DFT results

crystal  space group  case  theory  remark  EA [eV]  measured
Hf2Se3(010)  No. 11  11.0 Å film  hybrid DFT (HSE06)  -  4.1  -
rutile GeO2(100)  No. 136  11.1 Å film  rSCAN  -  6.1  -
Be4CdTe5(100)  No. 119  6.1 Å film  DFT (PBEsol)  -  4.3  -
Mo2Se3Te  -  2D sheet  DFT-LDA  doubtful  4.2  -
AgAlSe2(11-20)  No. 166  5.6 Å film  DFT-LDA  -  4.8  -
CaSe2O5  C2/c  (001) surface, 13.4 Å film  r²SCAN+D3(BJ)  -  3.0  -
CdTe  Pnma  (001) surface, 15.3 Å film  PBEsol+D3(BJ)  -  4.0  CdTe (zinc blende, F-43m): electron affinity = 4.28 eV (300 K)
Li2SrAsH  Cmcm  (100) surface, 8.4 Å film  DFT (r2SCAN)  -  2.0  -